r²SCAN run on Fe-Co-Pd-Ni compound Fe5CoPd2Ni2 (P4/mmm, tetragonal), Mn on the Fe site (MnFe) (next to 4 Co, 4 Fe and 4 Ni), 5% Mn finished: electronic DOS in a window of about ±0.4 eV centered on the Fermi energy = 0.671 states/eV per atom, spin polarization near EF = -60.91 %, net spin magnetization integrated over the cell = 77.86 μ_B, maximum local spin moment = 3.547 μ_B
GGA-PBEsol run on isoferroplatinum (FePt3), Mo on the Pt site (MoPt), 1 in 24 (remark: not the ground state; doubtful) finished: electronic DOS in a window of about ±0.4 eV centered on the Fermi energy = 1.037 states/eV per atom, spin polarization near EF = -42.29 %, net spin magnetization integrated over the cell = 31.18 μ_B, maximum local spin moment = 3.240 μ_B
rMS-RPBEl run on B19 MoIr (Pmma, orthorhombic) finished: electronic DOS in a window of about ±0.4 eV centered on the Fermi energy = 0.697 states/eV per atom
GGA-PBEsol run on hexagonal Pd2Si finished: electronic DOS in a window of about ±0.4 eV centered on the Fermi energy = 0.216 states/eV per atom, isotropic Young's modulus in the Voigt–Reuss–Hill (VRH) scheme = 168.4 GPa, C11 = 278.1 GPa, C12 = 181.2 GPa, C13 = 179.2 GPa, C33 = 222.1 GPa
WC run on L12 Fe3Pt (Pm-3m), Cu substituting for Fe, 1 in 24 finished: electronic DOS in a window of about ±0.4 eV centered on the Fermi energy = 1.226 states/eV per atom, spin polarization near EF = -24.31 %, net spin magnetization integrated over the cell = 61.58 μ_B, maximum local spin moment = 2.615 μ_B
GGA-PBEsol run on Au2AgAlTe4 (I-42m), Bi substituting for Au, 1 in 8 finished: electronic DOS in a window of about ±0.4 eV centered on the Fermi energy = 0.473 states/eV per atom
WC run on rubidium palladium fluoride (Rb2PdF5) (P4/mmm, tetragonal), Br on the F site (BrF) (6-fold site), 1 in 20 finished: electronic DOS in a window of about ±0.4 eV centered on the Fermi energy = 0.068 states/eV per atom
r²SCAN run on Fe-Co-Pt-Ni compound FeCo3Pt4Ni6 (Pm, monoclinic) finished: electronic DOS in a window of about ±0.4 eV centered on the Fermi energy = 0.970 states/eV per atom, spin polarization near EF = -68.77 %, maximum local spin moment = 3.114 μ_B